DFT results

Si(001)-(2×1) with spectator H adatoms and a single Ga atom buried directly below the reaction site, reaction Ge2H6(g) → GeH3* + GeH3* (dissociative adsorption) at the two atoms of one dimer (bare Si and bare Si), surface supercell of 2.36 nm² | RPBE//r²SCAN+rVV10 (remark: not checked against measurements; other bonds change too; the product isn't quite the equation's) | energy of reaction, from isolated reactants to product: -0.16 eV
bcc W(110)/fcc Cu(111) interface with 7 F atoms/nm², sequence from the lowest layer up, 14:18 near-coincidence of surface cells, strains within 1.3%, 6° rotation between one crystal's close-packed rows and the next's | DFT-PBEsol (remark: the same calculation in r2SCAN missed its lab check; an idealized interface; the parted faces rebuild; a lower structure may exist) | W_sep at the weakest cut: 1.92 J/m^2